First-principles data

We ran WC on the (100) NiSi2P3 surface in Imm2, No. 44 (7.0 Å thick film) and found that its surface energy is 1.07 J/m2.